DFT results

| crystal | case | method | remark | result |
|---|---|---|---|---|
| HfSiO$_{4}$ (amorphous) | one H2 molecule, at the bottleneck of one simulation cell, within a ring of 4 Hf, 2 Si and 6 O, centered 2 Å from the nearest atom of the unperturbed glass, shortest contact H···O 2.10 Å | r2SCAN+rVV10 | not checked against measurements; a learned potential made the glass | permeation barrier (highest point on the lowest-barrier path through the glass, relative to the free gas) 0.41 eV; diffusion activation energy E$_{D}$ (maximum along the most favourable pathway through the glass, measured from the most stable site) 0.62 eV; change in the permeation barrier due to zero-point motion 0.12 eV |
| amorphous SiO2 | one H2O molecule, at one cell's bottleneck, centred 2.11 Å from the nearest atom of the undisturbed glass, closest contact H to O 1.79 Å | PBE0-D3(BJ) on r2SCAN+rVV10 geometries | the same calculation in r2SCAN+rVV10 missed its lab check on average over such films; a learned potential made the glass | permeation barrier (highest point on the lowest-barrier path through the glass, relative to the free gas) 0.23 eV; diffusion activation energy E$_{D}$ (maximum along the most favourable pathway through the glass, measured from the most stable site) 0.60 eV |